First-principles data

Q: What does MEAM (force field) give for alpha-Zr (P6_3/mmc, no. 194) (uniaxially strained by +1.2% along [11-20])?
A: The ΔE vs. the undeformed cell is 1.083 meV per atom and the uniaxial normal stress (compression negative) is 1.231 GPa.

Task: estimate the RPBE result for ScGaN2 (P3m1, no. 156) ((0001)-plane biaxial strain: +3%, cell clamped out of plane).
Answer: ΔE vs. the undeformed cell 23.00 meV per atom and avg. in-plane stress (+ = tension) 8.430 GPa

Task: estimate the BKS (force field) result for stishovite (SiO2) (P42/mnm) (-3.6% uniaxial strain along [110]).
Answer: ΔE vs. the undeformed cell 21.60 meV per atom and uniaxial normal stress (compression negative) -26.16 GPa

Q: What does PET-OMAD-S (machine-learned potential) give for SnGeSi4 (I-4m2, no. 119) (biaxially strained by +4.5% in the (001) plane)?
A: The ΔE vs. the undeformed cell is 28.53 meV per atom and the avg. in-plane stress (+ = tension) is 4.344 GPa.